Formula	Space group	Case	Functional	Remark	Result
surface decomposition of SiH$_2$I* to SiHI* + H* on the Si termination of CoSi$_2$(111)	-	-	RPBE//rev-vdW-DF2	not checked against measurements	surface reaction energy ΔE, each adsorbate in its own cell -0.34 eV
Hf$_{0.5}$Zr$_{0.5}$O$_2$:Ca (Pca2₁, 6.25% cation-site substitution, 3.12% of O sites vacant for charge balance)	-	(111) film at +2% biaxial strain, one quasi-random Hf15Zr15Ca2O62 cell, single domain, axis 1 the long one and 3 along the polarization as counted from fluorite	LDA	not checked against measurements	out-of-plane d$_{33}$,f of a substrate-clamped film 3.26 pm/V
wurtzite-type AlN with scandium substituted on 41.7% of the cation sites	-	(0001) film at -3% biaxial strain, one quasi-random Al28Sc20N48 cell	PBEsol	the same calculation in r2SCAN+rVV10 missed its lab check	thickness-mode electromechanical coupling coefficient kt² 10.8 %
Br on Se's site in free-standing monolayer InSe	-	-	r2SCAN+rVV10 with spin–orbit coupling	a shallow level, mostly set by the cell's size; depends on the cell's size; such values missed their lab check	donor level (+/0) above E$_v$ 1.67 eV; donor level (+/0) below E$_c$ 0.38 eV; Fermi-level position of the +1/0 charge-state transition, with the vacuum level as zero -4.57 eV
Mo(321) with adsorbed MoO$_2$Br	-	-	r2SCAN+rVV10//rev-vdW-DF2	the same calculation in rev-vdW-DF2 missed its lab check; some starts fell apart, so it may be short-lived	adsorption energy (negative values indicate binding) -7.29 eV; formation energy (reference phases: Mo(s), HBr(g), H$_2$O(g), H$_2$(g)) -5.42 eV
the aqueous cleavage of the Si-O bond of Si(OH)3-OB(OH)2 (a cluster model of borosilicate glass) by water (helped by H3PO4)	-	3 further explicit waters, etchant at 1 mol/L, associative path	PBE0-D3(BJ)/SMD//B3LYP-D4	this method missed its lab check	G(product complex) − G(separated reactants) at 25 °C 16.5 kJ mol⁻¹
the reaction MoF6(g) + 7/2 SiH3Cl(g) → MoSi2(s) + 3/2 SiF4(g) + 7/2 H2(g) + 7/2 HCl(g)	-	-	CCSD(T) with measured sublimation enthalpies and rev-vdW-DF2's formation energy of the solid	-	ΔH$_r$ at 298 K -8.67 eV
c-Si	-	interstitial H paired with Se at a substitutional site, charge +1, C3v symmetry, local vibrational mode: the highest of 2, mainly a stretch of Si-H	r2SCAN	-	anharmonic fundamental wavenumber without mode coupling 1876 cm⁻¹; ν$_{anh}$(0→2) 3663 cm⁻¹; anharmonic fundamental ν$_{01}$ after H → D isotopic substitution 1365 cm⁻¹; frequency ratio r = ω_H/ω$_D$ including anharmonicity 1.375; anharmonic frequency shift relative to the harmonic value -4.6 %
the aqueous cleavage of the Ge-H bond of Ge(SiH3)2F-H (a cluster model of SiGe) by HF	-	3 further explicit waters, etchant at 1 mol/L, associative path	ωB97M-V/SMD//B3LYP-D4	this method missed its lab check; in ωB97M-V/SMD it lies below a neighboring minimum, so is no barrier from that side	relative Gibbs energy of TS1 (Ge-F bond forming and H transfer, 25 °C, separated reactants taken as zero) 36.2 kJ mol⁻¹
V_O at the 180° domain wall parallel to (100) in the polar orthorhombic Pca2₁ phase of HfO$_2$	-	with the tetragonal pattern kept and the polar layers in register, charge 0, defect at (0.25, 0.75, 0.25) of the non-polar parent's cell, 3-fold O site, one defect per 51 Å² of wall	r2SCAN on r2SCAN+rVV10 geometries	not checked against measurements	magnitude of the defect energy difference between the two domains 0.001 eV
a-In–Ga–Zn–O with cation ratio In:Ga:Zn = 3:1:2	-	O atom (bonded to 2 In and 1 Zn; 2.94 Å from the defect) at an O vacancy holding two H (charge 0; as two H on metals; the missing O was bonded to 1 In, 1 Ga and 2 Zn; nearest metals Zn at 1.9 Å, Ga at 1.9 Å, Zn at 2.2 Å, In at 2.8 Å and Ga at 3.4 Å)	r2SCAN	such values missed their lab check; a learned potential made the glass	¹⁷O NMR quadrupolar coupling parameter C_Q 4.43 MHz; EFG tensor asymmetry 0.06
low-density amorphous structure of InGaZnO$_4$ at 4.75 grams per cubic centimetre	-	Ga atom (bonded to 4 O at 1.82 to 1.89 Å), defect-free, quenched sample 8	r2SCAN	such values missed their lab check; a learned potential made the glass	⁷¹Ga quadrupole coupling C_Q (eQV_zz/h) -19.7 MHz; EFG tensor asymmetry 0.51
Nb	Im-3m	F_i at the pure edge dislocation, b = (1/2)⟨111⟩,, Burgers vector 1/2⟨111⟩, line along ⟨112⟩, glide plane (110), one defect per 8.0 Å of line	r2SCAN on PBEsol geometries	this method missed its lab check in other metals	defect–dislocation interaction energy, with attraction counted as positive 0.58 eV
bare anatase TiO2(101)	-	etch step *OH + *OH → *O + H2O(g) (H2O forming from OH and a neighbouring OH; once the site has reacted with 2 HCl), 1.16 nm² cell	transition-state theory on ωB97M-V//r2SCAN+rVV10	not checked against measurements; the initial surface may have a lower form; the products lie above the transition state	log10(k [s⁻¹]) of the activated step at 25 °C -2.8; log10(k [s⁻¹]) of the activated step at 250 °C 3.7; log10(k [s⁻¹]) of the activated step at 600 °C 7.1
the gas-phase reaction Ta(NMe2)5 + H2 → TaH(NMe2)4 + HNMe2	-	-	ωB97M(2)//PBE0-D3(BJ)	not checked against measurements	reaction enthalpy at 298 K 59.3 kJ mol⁻¹
wurtzite AlN with Be on 25% of the cation sites and Si on 25% of the cation sites	-	stress-free, one quasi-random Al24Be12Si12N48 cell	LDA	not checked against measurements	unit-cell edge length a 2.982 Å; lattice constant c 4.795 Å
molecular N$_2$ trapped interstitially in an amorphous In/Ga/Zn oxide, In:Ga:Zn = 5:1:6	-	charge 0, as an N2 molecule, with N bonded to no metal, and N bonded to Zn at 2.32 Å	r2SCAN	a learned potential made the glass	N–N bond distance 1.099 Å; maximum harmonic wavenumber ν̃_max of the defect atoms, host held fixed 2316 cm⁻¹; mean atoms-in-molecules (AIM) charge of that nitrogen -0.08 e
gas-phase ligand exchange InCp + AlH3 → InH + AlH2Cp	-	-	collision-limit rate theory on CCSD(T)//ωB97X-D3(BJ)	not checked against measurements; no saddle was found, and the real rate may be far lower; one step's saddle wasn't found in DFT	upper limit to log₁₀ k at 100 °C (high-pressure limit, k in cm³ molecule⁻¹ s⁻¹) -22.8; upper limit to log₁₀ k at 200 °C (high-pressure limit, k in cm³ molecule⁻¹ s⁻¹) -19.8; upper limit to log₁₀ k at 300 °C (high-pressure limit, k in cm³ molecule⁻¹ s⁻¹) -17.9; upper limit to log₁₀ k at 400 °C (high-pressure limit, k in cm³ molecule⁻¹ s⁻¹) -16.5
Al	Fm-3m	interstitial oxygen paired with off-centre substitutional sulfur on the aluminum site, 108-site supercell	RPBE on rescaled r2SCAN geometries	not checked against measurements; takes r2SCAN's k-mesh correction, which is too large for this functional; may include binding to the vacancy beside S	binding energy of the lowest-energy configuration found (positive = attractive) 0.273 eV
beta-Ga$_2$O$_3$	-	substitutional As on the O site, on the O site with 3 Ga neighbours at a mean 1.91 Å, net spin 0 μB at charge +3 and 1 μB at charge +2, in a metastable form at charge +3	HSE06	it has rearranged away from the named sites; one charge is never the lowest (negative U); such values missed their lab check	Franck–Condon relaxation energy in charge state +3 after a vertical transition from charge state +2 1.98 eV; Huang–Rhys S of the final charge state +3 after a vertical transition at the geometry of charge state +2 41; effective phonon energy at charge +3, +3/+2 configuration coordinate 45 meV; effective phonon energy at charge +2, +3/+2 configuration coordinate 27 meV
HCOOH adsorbed on amorphous SiO$_2$ with 2.1 OSiMe3 and 2.1 OH per nm²	-	coverage 0.69 per nm², intact	rev-vdW-DF2//r2SCAN+rVV10	not checked against measurements; distant slab atoms move, so it may depend on the cell's size; one small patch, and a learned potential made the glass; the surface is metastable, as it has a lower form; at best metastable, as a reacted form is lower in r2SCAN+rVV10	E$_{ads}$ (negative for stable adsorption) -0.60 eV
wurtzite ZnO	P63mc	Au on Zn's site, charge 0, spin 1/2, about Cs symmetry, nucleus: O with 3 Zn at 1.97 to 1.98 Å and 1 Au at 2.25 Å, 2.25 Å from the atom with the most spin	DD-PBE0 on HSE06 geometries	-	¹⁷O hyperfine coupling (A$_{xx}$ + A$_{yy}$ + A$_{zz}$)/3 -73.3 MHz; ¹⁷O anisotropic HFCC A$_{aniso}$ (A∥ = A$_{iso}$ + 2A_aniso) -36.6 MHz; quadrupolar coupling constant χ of oxygen-17 -4.03 MHz; integrated spin magnetization in the atom's Voronoi volume 0.219 electrons
a-In–Ga–Zn–O with cation ratio In:Ga:Zn = 1:3:6	-	O atom (neighbours Ga at 1.80 Å (which has 3 O), Ga at 1.85 Å (3 O), Zn at 2.03 Å (4 O); 2.58 Å from the defect) at an O vacancy holding one H (charge -1; as H on metal; the missing O was bonded to 1 Ga and 3 Zn; nearest metals Ga at 1.8 Å, Zn at 1.9 Å, Zn at 2.2 Å, Zn at 2.6 Å and Zn at 3.3 Å)	LAK on r2SCAN geometries	such values missed their lab check; a learned potential made the glass; metals trap two of the electrons, and in HSE06 such forms are almost never as stable as charge +1	¹⁷O NMR quadrupolar coupling parameter C_Q 3.90 MHz; EFG tensor asymmetry 0.68
gas-phase ion-pair formation e⁻ + TiCl(OEt) → Ti(OEt)⁺ + Cl⁻ + e⁻	-	-	B2GP-PLYP-D3(BJ)//ωB97X-D3(BJ)	not checked against measurements	thermodynamic threshold energy at 0 K 7.78 eV